Calculated properties

Q: What does r2SCAN+rVV10 give for the reaction O-SiH3* + H2O2 → O-SiH2(OH)* + H2O (oxidant's insertion; following O-H* + SiH3(NiPr2) → O-SiH3* + HNiPr2; the grafted Si is bonded to one O of the surface) on OH-terminated α-cristobalite SiO₂(101), 4.9 single SiOH/nm² (slab model with a 1.63 nm² lateral cell)?
A: The zero-point vibrational energy (ZPVE) correction to the barrier height, measured from the adsorbed state is -0.08 eV.

Task: estimate the GGA-PBEsol result for wurtzite AlN co-doped with In (16.7% of cation sites) and La (16.7% of cation sites) (fully relaxed, single Al₃₂In₈La₈N₄₈ SQS, single domain) (remark: not checked against measurements).
Answer: elastic constant C11 240 GPa, elastic constant C12 118 GPa, elastic constant C13 97 GPa, elastic constant C33 266 GPa and elastic constant C44 64 GPa